| crystal | system | functional | result |
|---|---|---|---|
| an isolated pair of neutral Ca and Pt atoms | lowest electronic state found | scalar-relativistic r2SCAN | energy separation of the two lowest-lying electronic configurations found at an internuclear distance of 0.3 Å 0.35 eV; energy separation of the two lowest-lying electronic configurations found at an internuclear distance of 0.35 Å 0.54 eV; energy separation of the two lowest-lying electronic configurations found at an internuclear distance of 0.4 Å 0.84 eV; energy separation of the two lowest-lying electronic configurations found at an internuclear distance of 0.45 Å 0.87 eV; energy separation of the two lowest-lying electronic configurations found at an internuclear distance of 0.5 Å 0.02 eV; energy separation of the two lowest-lying electronic configurations found at an internuclear distance of 0.6 Å 0.56 eV |
| Cd–W pair (neutral atoms, isolated) | lowest-energy electronic state found | scalar-relativistic r2SCAN | energy separation of the two lowest-lying electronic configurations found at an internuclear distance of 0.4 Å 0.94 eV; energy separation of the two lowest-lying electronic configurations found at an internuclear distance of 0.45 Å 0.23 eV; energy separation of the two lowest-lying electronic configurations found at an internuclear distance of 0.5 Å 0.28 eV; energy separation of the two lowest-lying electronic configurations found at an internuclear distance of 0.6 Å 0.30 eV; energy separation of the two lowest-lying electronic configurations found at an internuclear distance of 0.7 Å 0.92 eV; energy separation of the two lowest-lying electronic configurations found at an internuclear distance of 0.8 Å 0.59 eV |
| He–Nb pair (neutral atoms, isolated) | lowest-energy electronic state found | scalar-relativistic r2SCAN | energy separation of the two lowest-lying electronic configurations found at an internuclear distance of 1.5 Å 0.93 eV; energy separation of the two lowest-lying electronic configurations found at an internuclear distance of 1.6 Å 0.99 eV; energy separation of the two lowest-lying electronic configurations found at an internuclear distance of 1.8 Å 0.81 eV; energy separation of the two lowest-lying electronic configurations found at an internuclear distance of 2 Å 0.55 eV; energy separation of the two lowest-lying electronic configurations found at an internuclear distance of 2.2 Å 0.36 eV |
| Ti–Cu pair (neutral atoms, isolated) | lowest-energy electronic state found | scalar-relativistic r2SCAN | energy separation of the two lowest-lying electronic configurations found at an internuclear distance of 1.4 Å 0.30 eV; energy separation of the two lowest-lying electronic configurations found at an internuclear distance of 1.5 Å 0.20 eV; energy separation of the two lowest-lying electronic configurations found at an internuclear distance of 1.6 Å 0.07 eV; energy separation of the two lowest-lying electronic configurations found at an internuclear distance of 1.8 Å 0.02 eV; energy separation of the two lowest-lying electronic configurations found at an internuclear distance of 2 Å 0.01 eV |
| Fe–Te pair (neutral atoms, isolated) | lowest-energy electronic state found | scalar-relativistic r2SCAN | energy separation of the two lowest-lying electronic configurations found at an internuclear distance of 0.35 Å 0.28 eV; energy separation of the two lowest-lying electronic configurations found at an internuclear distance of 0.45 Å 0.77 eV; energy separation of the two lowest-lying electronic configurations found at an internuclear distance of 0.5 Å 0.71 eV; energy separation of the two lowest-lying electronic configurations found at an internuclear distance of 0.6 Å 0.99 eV; energy separation of the two lowest-lying electronic configurations found at an internuclear distance of 0.7 Å 0.42 eV; energy separation of the two lowest-lying electronic configurations found at an internuclear distance of 0.8 Å 0.78 eV |
| Cl–V pair (neutral atoms, isolated) | lowest-energy electronic state found | scalar-relativistic r2SCAN | energy separation of the two lowest-lying electronic configurations found at an internuclear distance of 2 Å 0.04 eV |
| Sr–Ba pair (neutral atoms, isolated) | lowest-energy electronic state found | scalar-relativistic r2SCAN | energy separation of the two lowest-lying electronic configurations found at an internuclear distance of 3.25 Å 0.29 eV; energy separation of the two lowest-lying electronic configurations found at an internuclear distance of 3.5 Å 0.03 eV; energy separation of the two lowest-lying electronic configurations found at an internuclear distance of 3.75 Å 0.28 eV |
| an isolated pair of neutral Mg and Ta atoms | lowest electronic state found | scalar-relativistic r2SCAN | energy separation of the two lowest-lying electronic configurations found at an internuclear distance of 1.5 Å 0.30 eV; energy separation of the two lowest-lying electronic configurations found at an internuclear distance of 1.6 Å 0.26 eV; energy separation of the two lowest-lying electronic configurations found at an internuclear distance of 1.8 Å 0.23 eV; energy separation of the two lowest-lying electronic configurations found at an internuclear distance of 2 Å 0.03 eV; energy separation of the two lowest-lying electronic configurations found at an internuclear distance of 2.2 Å 0.21 eV; energy separation of the two lowest-lying electronic configurations found at an internuclear distance of 2.4 Å 0.19 eV |
| Ne–Hf pair (neutral atoms, isolated) | lowest-energy electronic state found | scalar-relativistic r2SCAN | energy separation of the two lowest-lying electronic configurations found at an internuclear distance of 1.2 Å 0.73 eV; energy separation of the two lowest-lying electronic configurations found at an internuclear distance of 1.3 Å 0.74 eV; energy separation of the two lowest-lying electronic configurations found at an internuclear distance of 1.4 Å 0.69 eV; energy separation of the two lowest-lying electronic configurations found at an internuclear distance of 1.5 Å 0.39 eV; energy separation of the two lowest-lying electronic configurations found at an internuclear distance of 1.6 Å 0.13 eV; energy separation of the two lowest-lying electronic configurations found at an internuclear distance of 1.8 Å 0.06 eV |
| Co–Ir pair (neutral atoms, isolated) | lowest-energy electronic state found | scalar-relativistic r2SCAN | energy separation of the two lowest-lying electronic configurations found at an internuclear distance of 1 Å 0.44 eV; energy separation of the two lowest-lying electronic configurations found at an internuclear distance of 1.1 Å 0.16 eV; energy separation of the two lowest-lying electronic configurations found at an internuclear distance of 1.2 Å 0.03 eV; energy separation of the two lowest-lying electronic configurations found at an internuclear distance of 1.3 Å 0.12 eV; energy separation of the two lowest-lying electronic configurations found at an internuclear distance of 1.4 Å 0.05 eV; energy separation of the two lowest-lying electronic configurations found at an internuclear distance of 1.5 Å 0.17 eV |
| an isolated pair of neutral Li and Zn atoms | lowest electronic state found | scalar-relativistic r2SCAN | energy separation of the two lowest-lying electronic configurations found at an internuclear distance of 0.45 Å 0.31 eV; energy separation of the two lowest-lying electronic configurations found at an internuclear distance of 0.5 Å 0.21 eV; energy separation of the two lowest-lying electronic configurations found at an internuclear distance of 0.6 Å 0.09 eV; energy separation of the two lowest-lying electronic configurations found at an internuclear distance of 0.7 Å 0.51 eV; energy separation of the two lowest-lying electronic configurations found at an internuclear distance of 0.8 Å 0.94 eV; energy separation of the two lowest-lying electronic configurations found at an internuclear distance of 1.2 Å 0.93 eV |
| Xe–Ba pair (neutral atoms, isolated) | lowest-energy electronic state found | scalar-relativistic r2SCAN | energy separation of the two lowest-lying electronic configurations found at an internuclear distance of 2.2 Å 0.47 eV; energy separation of the two lowest-lying electronic configurations found at an internuclear distance of 2.4 Å 0.47 eV; energy separation of the two lowest-lying electronic configurations found at an internuclear distance of 2.6 Å 0.45 eV; energy separation of the two lowest-lying electronic configurations found at an internuclear distance of 2.8 Å 0.43 eV; energy separation of the two lowest-lying electronic configurations found at an internuclear distance of 3 Å 0.41 eV; energy separation of the two lowest-lying electronic configurations found at an internuclear distance of 3.25 Å 0.40 eV |